DFT results

r²SCAN (VASP, free layers: 2, k points: 12, layers: 4) predicts that atomic oxygen on a -2.2% strained Pt(111) surface has a O adsorption energy at 1/4 ML of -0.941 eV, a O adsorption energy from 1/4 to 1/2 ML of -0.505 eV, a O adsorption energy from 1/2 to 1 ML of 1.19 eV and a change in work function at 1/4 ML of 0.061 eV.
BEEF-vdW (Quantum ESPRESSO, free layers: 2, k points: 12, layers: 4) gives oxygen on Pd(111) at -4% strain a O adsorption energy at 1/4 ML of -0.926 eV and a change in work function at 1/4 ML of 0.61 eV.